Calculated properties

Ga5AlPAs5 [P3m1] | rev-vdW-DF2 | hole effective mass m_h* harmonically averaged over directions 0.117 m_0
KTaF6 [Fm-3m] | LDA (remark: doubtful) | hole effective mass m_h* harmonically averaged over directions 9.322 m_0
MgHgS2 [I-42d] | TPSS | hole effective mass m_h* harmonically averaged over directions 0.534 m_0
Lu3Si2N3O4 [I-4m2] | r²SCAN+D3(BJ)-ATM | hole effective mass m_h* harmonically averaged over directions 1.055 m_0
YInCO [R-3m] | LDA | hole effective mass m_h* harmonically averaged over directions 0.260 m_0
Be₂Si₂BiSb₃ [C2] | r2SCAN | hole effective mass m_h* harmonically averaged over directions 0.195 m_0 | highest zone-center phonon frequency of the computed cell 496.7 cm^-1 | ΔH_mix relative to BeSiSb₂ (I4̄2d) and BeSiBi₂ (I4̄2d) 1.175 meV/atom
MgSc₂SiO₆ [R3̄] | BEEF-vdW (remark: doubtful) | hole effective mass m_h* harmonically averaged over directions 2.594 m_0
HfSnSe₃S [Cm] | rVV10 | hole effective mass m_h* harmonically averaged over directions 0.690 m_0 | VRH shear modulus G 17.89 GPa | polycrystalline Young's modulus (Hill) 45.66 GPa | highest zone-center phonon frequency of the computed cell 285.1 cm^-1 | ΔH_mix relative to HfSnS₄ (P3m1) and HfSnSe₄ (P3m1) 4.459 meV/atom | VRH Poisson's ratio 0.276
LiAlI₄ [I4̄] | r2SCAN | hole effective mass m_h* harmonically averaged over directions 1.413 m_0
Rb₃LuCl₆ [R3̄] | optPBE-vdW (remark: doubtful) | hole effective mass m_h* harmonically averaged over directions 1.595 m_0
Pb₃MgGeTe₅ [R3m] | rev-vdW-DF2 (remark: doubtful: the cell isn't fully relaxed) | hole effective mass m_h* harmonically averaged over directions 0.119 m_0
Zn₅HgS₂Te₄ [P3m1] | r2SCAN (remark: doubtful: the gap is so narrow that the bands may be inverted) | hole effective mass m_h* harmonically averaged over directions 0.214 m_0